First-principles data

At the r²SCAN level, chlorine at an interstitial site in corundum-type gallium oxide (remark: the guest may have taken a host atom's site) shows a shortest Cl–Ga bond length, q = -1 of 2.20 Å.